At the PBEsol+DMFT level, alpha-VIr [Cmmm, #65] shows a largest local d moment surviving at long times in the paramagnet of 0.280 Bohr magnetons, a maximum equal-time d-shell moment of 1.841 Bohr magnetons and a mass enhancement m*/m of 1.331.
At the PET-OMat-S+D3(BJ) (machine-learned potential) level, Sc3InN4 [Pmmm] (+1.2% biaxial strain in the (010) plane) shows a strain energy of 4.049 meV/atom and an avg. in-plane stress (+ = tension) of 4.513 GPa.
According to SevenNet-l3i5+D3(BJ) (machine-learned potential), ordered InSiTe₀.₅S₂.₅ [Cm, #8] has a formation energy per atom of -0.60 eV per atom.
According to GFN1-xTB (tight binding), ordered Ga₀.₇₅Al₀.₂₅P₀.₂₅As₀.₇₅ [Amm2, #38] ((001) biaxial strain, ε = +1.5%) has a cell volume per atom of 23.3 Å3/atom.
At the SevenNet-l3i5 (machine-learned potential) level, Ag₄Pt₂GaGe [P6̄m2, #187] shows a bulk modulus of 106 GPa.
According to TM, ordered Cu₂ZnSiSe₀.₅S₃.₅ [Pm, #6] has an electron effective mass of 0.22 mₑ.
According to PBEsol, K₂BaSnI₆ [R3, #146] has a static dielectric constant of 9.5.
According to r2SCAN+SOC, ScMoSnN [P3̄m1, #164] has a formation energy per atom of -0.73 eV per atom.